{"formula": "a-SiO2 (4.1 OH/nm²)", "case": "MoCl5 adsorbed on a full inhibitor layer of (dimethylamino)dimethyl(octyl)silane (bound by SiMe2(nOct)(NMe2) + H* → SiC10H23* + C2H7N; 2.8 per nm²), 1.45 nm² surface unit cell, gas-phase pressure of 10 Pa", "xc": "transition-state theory on HSE06-D3(BJ)//r2SCAN+rVV10", "remark": "not checked against measurements; one patch of a glass that a learned potential made; the slab has a lower form; with estimated vibrations", "log10(equilibrium coverage) of the molecularly adsorbed species at 400 °C, as a fraction of sites and with reactions neglected": -6.2}
{"formula": "a-HfO2 (6.7 OH/nm²)", "case": "tetrakis(dimethylamido)hafnium adsorbed on a full inhibitor layer of p-toluidine (bound by toluidine + OH* → C7H8N* + H2O; 4.2 per nm²), less one molecule per cell,, 1.19 nm² surface unit cell, gas-phase pressure of 10 Pa", "xc": "transition-state theory on optB88-vdW//r2SCAN+rVV10", "remark": "not checked against measurements; one patch of a glass that a learned potential made; with estimated vibrations", "log10(equilibrium coverage) of the molecularly adsorbed species at 250 °C, as a fraction of sites and with reactions neglected": -4.8}